Calculated properties

According to DFT-r2SCAN, a Ga atom (bonded to 5 O; 3.16 Å from the defect) at interstitial H (charge -1; as H on metal; nearest metals Ga at 1.9 Å, In at 1.9 Å, Ga at 3.2 Å, Ga at 3.2 Å and Ga at 3.4 Å) in amorphous InGaZnO4 (remark: such values missed their lab check; a learned potential made the glass; usually not the lowest form at this charge; includes a lasting rearrangement of the glass) has a quadrupole coupling C_Q of ⁷¹Ga of -20.8 MHz and a field-gradient asymmetry η of 0.25.